According to r²SCAN, Pt_Ga in monoclinic gallium sesquioxide (minimum-energy configuration at every charge state) (remark: not checked against measurements) has a lowest principal value of the elastic dipole (positive if it expands the crystal) (charge -1, Fermi level at the valence band top) of 6.6 eV, a middle principal value of the elastic dipole (positive if it expands the crystal) (charge -1, Fermi level at the valence band top) of 9.6 eV and a highest principal value of the elastic dipole (positive if it expands the crystal) (charge -1, Fermi level at the valence band top) of 17.9 eV. According to HSE06, the V_Y-V_O complex in cubic yttrium sesquioxide (Ia-3) (minimum-energy configuration at every charge state) (remark: not checked against measurements) has a lowest principal value of the elastic dipole (positive if it expands the crystal) (charge -3, Fermi level at the valence band top) of 8.8 eV, a middle principal value of the elastic dipole (positive if it expands the crystal) (charge -3, Fermi level at the valence band top) of 9.5 eV and a highest principal value of the elastic dipole (positive if it expands the crystal) (charge -3, Fermi level at the valence band top) of 21.1 eV. According to r²SCAN, Cu_Ga in CuAu-I ordered InGaAs2 (P-4m2) (ordered alloy, ground-state structure in each charge state) (remark: not checked against measurements) has a lowest principal value of the elastic dipole (positive if it expands the crystal) (charge -2, Fermi level at the valence band top) of -3.5 eV, a middle principal value of the elastic dipole (positive if it expands the crystal) (charge -2, Fermi level at the valence band top) of -3.5 eV and a highest principal value of the elastic dipole (positive if it expands the crystal) (charge -2, Fermi level at the valence band top) of 1.1 eV. According to DD-r²SCAN, O on As's site next to a vacancy of Ga in zinc-blende GaAs (F-43m) (in its lowest form at each charge) has a lowest principal value of the elastic dipole (positive if it expands the crystal) (charge 0) of -18.6 eV, a middle principal value of the elastic dipole (positive if it expands the crystal) (charge 0) of -18.6 eV and a highest principal value of the elastic dipole (positive if it expands the crystal) (charge 0) of -2.1 eV. According to DD-r²SCAN, F_i in cubic diindium trioxide (minimum-energy configuration at every charge state) (remark: the same atoms are lower as another defect; the supercell may bias an open shell's anisotropy; not checked against measurements) has a lowest principal value of the elastic dipole (positive if it expands the crystal) (charge +1, Fermi level at the valence band top) of 5.6 eV, a middle principal value of the elastic dipole (positive if it expands the crystal) (charge +1, Fermi level at the valence band top) of 11.5 eV and a highest principal value of the elastic dipole (positive if it expands the crystal) (charge +1, Fermi level at the valence band top) of 15.9 eV. According to r²SCAN, Al on Ti's site next to interstitial H in anatase TiO2 (I41/amd) (in its lowest form at each charge) (remark: not checked against measurements) has a lowest principal value of the elastic dipole (positive if it expands the crystal) (charge 0) of -3.0 eV, a middle principal value of the elastic dipole (positive if it expands the crystal) (charge 0) of -2.2 eV and a highest principal value of the elastic dipole (positive if it expands the crystal) (charge 0) of -1.1 eV. At the HSE06 level, Ag_Hf in monoclinic hafnium(IV) oxide (minimum-energy configuration at every charge state) (remark: the supercell may bias an open shell's anisotropy; not checked against measurements) shows a lowest principal value of the elastic dipole (positive if it expands the crystal) (charge -2, Fermi level at the valence band top) of 3.6 eV, a middle principal value of the elastic dipole (positive if it expands the crystal) (charge -2, Fermi level at the valence band top) of 10.7 eV and a highest principal value of the elastic dipole (positive if it expands the crystal) (charge -2, Fermi level at the valence band top) of 16.7 eV. According to r²SCAN, the O_i-C_Si complex in α-quartz silicon(IV) oxide (P3221) (minimum-energy configuration at every charge state) (remark: the supercell may bias an open shell's anisotropy; not checked against measurements) has a lowest principal value of the elastic dipole (positive if it expands the crystal) (charge +1, Fermi level at the valence band top) of -8.6 eV, a middle principal value of the elastic dipole (positive if it expands the crystal) (charge +1, Fermi level at the valence band top) of -3.2 eV and a highest principal value of the elastic dipole (positive if it expands the crystal) (charge +1, Fermi level at the valence band top) of 8.0 eV. According to HSE06, Ru_i in 4H-carborundum (P63mc) (lowest-energy state along the hop path) (remark: a rival form or path lies close; not checked against measurements) has a lowest principal value of the elastic dipole (positive if it expands the crystal) (charge +2, Fermi level at the valence band top) of 5.7 eV, a middle principal value of the elastic dipole (positive if it expands the crystal) (charge +2, Fermi level at the valence band top) of 21.0 eV and a highest principal value of the elastic dipole (positive if it expands the crystal) (charge +2, Fermi level at the valence band top) of 21.0 eV. At the HSE06 level, Sr_Al in wurtzite aluminium nitride (P63mc) (minimum-energy configuration at every charge state) (remark: not checked against measurements) shows a lowest principal value of the elastic dipole (positive if it expands the crystal) (charge -1, Fermi level at the valence band top) of 14.0 eV, a middle principal value of the elastic dipole (positive if it expands the crystal) (charge -1, Fermi level at the valence band top) of 27.4 eV and a highest principal value of the elastic dipole (positive if it expands the crystal) (charge -1, Fermi level at the valence band top) of 27.4 eV. At the HSE06 level, Cu_Hf in zircon-type hafnium(IV) silicate (minimum-energy configuration at every charge state) (remark: not checked against measurements) shows a lowest principal value of the elastic dipole (positive if it expands the crystal) (charge -3, Fermi level at the valence band top) of 13.4 eV, a middle principal value of the elastic dipole (positive if it expands the crystal) (charge -3, Fermi level at the valence band top) of 13.4 eV and a highest principal value of the elastic dipole (positive if it expands the crystal) (charge -3, Fermi level at the valence band top) of 21.3 eV. According to r²SCAN, Re on Si's site in β-Si3N4 (P63/m) (in its lowest form at each charge) (remark: the supercell may bias an open shell's anisotropy; not checked against measurements) has a lowest principal value of the elastic dipole (positive if it expands the crystal) (charge 0) of 5.2 eV, a middle principal value of the elastic dipole (positive if it expands the crystal) (charge 0) of 15.2 eV and a highest principal value of the elastic dipole (positive if it expands the crystal) (charge 0) of 18.4 eV.